Computed values

ZnGeBr6 (space group R3, No. 146) by PBE+D3(BJ) => K_0 17 GPa
Al2PSb (space group R3m, No. 160), (11-20) surface plane, 4.1 Å thin film by PBE0@PBE => calculated energy gap 3.22 eV
Hf3CN2 (space group P2/m, No. 10), B-for-N substitution (site 2 of 3), 1/8 substitution by DFT (r2SCAN) => substitution energy E_sub 2.32 eV
RuIrO4 (space group Cmmm), neutral O vacancy (next to 2 Ir and 1 Ru), under -1.5% of biaxial strain in the (100) plane ({110} on the underlying tetragonal axes), 24-atom cell by SCAN => mean density of states in a window of roughly ±0.4 eV centred on E_F 0.482 states/eV per atom
CuScSe2 (space group I-42d, No. 122) by MACE-MPA-0 (machine-learned potential) => heat of formation -0.95 eV/atom
GaAlPAs (space group Pmm2), neutral As vacancy, 32-atom cell, from the pure elements by DFT (LDA) (remark: doubtful: it includes the strain energy of another functional's geometry) => defect formation enthalpy ΔH_f 3.65 eV
Na4SnS4 (space group P-42_1c, No. 114), (001) surface plane, 14.0 Å thin film by HSE06@PBE => conduction band minimum below the vacuum level 3.64 eV
WMoSSe3 (space group P3m1, No. 156), neutral Mo vacancy defect, biaxially strained by -2% in the (0001) plane, supercell of 24 atoms, pure-element chemical potentials by DFT-PBEsol (remark: doubtful: it includes the strain energy of another functional's geometry) => defect formation enthalpy ΔH_f 4.86 eV